Computed values

formula & case & theory & remark & result \\
\hline
a-In-Zn-O (cation ratio In:Zn = 1:5) & Zn atom (with a share of the trapped electrons; neighbours O at 1.96, 2.01 and 2.06 Å; nearest metal Zn at 2.48 Å; 3.6 Å from the defect) at interstitial H (charge -1; as a hydroxyl; nearest metals Zn at 2.4 Å, Zn at 2.5 Å, In at 2.6 Å, Zn at 2.7 Å and In at 2.9 Å) & LAK on r2SCAN geometries & such values missed their lab check; a learned potential made the glass; it may ionize in a larger cell; metals trap two of the electrons, and in HSE06 such forms are almost never as stable as charge +1 & C_Q(⁶⁷Zn) -11.6 MHz; quadrupolar asymmetry parameter ηQ 0.14 \\
Sb in place of one Rh atom 3.3 Å below the Si-terminated MnP-type RhSi(011) surface & axes b < a < c & RPBE on rescaled rev-vdW-DF2 geometries & the same calculation in rev-vdW-DF2 missed its lab check on pure metals; a whole plane shifted sideways, so it may depend on the slab's size; metastable, as a structure with a displaced host atom lies lower & energy change on replacing one rhodium atom with antimony drawn from gaseous SbH3 less 3/2 H2, the removed atom going to solid rhodium 2.44 eV \\